Computed values

At the SevenNet-0 (machine-learned potential) level, neutral interstitial oxygen (O_i) in HfNb2AlC2 (hafnium niobium aluminum carbide) (space group P6_3/mmc, hexagonal) (48-atom cell, from the pure elements) shows a formation energy of -1.44 eV.

At the DFT (PBEsol) level, a neutral La vacancy in La2Ag3Cu2 (space group C2/m) (28-atom cell, from the pure elements) shows a formation energy of 2.58 eV.